Simulation summary

Task: estimate the r2SCAN with a full core hole result for an O atom (neighbours Zn at 1.91 Å (which has 4 O), Ga at 1.92 Å (5 O), In at 2.13 Å (6 O)) in non-crystalline InGaZnO4 formed by cooling at 3 kelvin per picosecond (sample 2, generated by quenching, no defect introduced, smeared by 1 eV, energy axis anchored to the peak position measured for ZnO) (remark: such values missed their lab check; a learned potential made the glass).
Answer: onset of the O K-edge absorption (where the cross-section reaches 0.25 Mb) 532.03 eV, centroid of the O K-edge absorption (over 528 to 548 eV) 538.39 eV, peak energy of the O K-edge absorption (1st of 3 peaks) 534.1 eV, peak energy of the O K-edge absorption (2nd of 3 peaks) 537.4 eV and peak energy of the O K-edge absorption (3rd of 3 peaks) 540.7 eV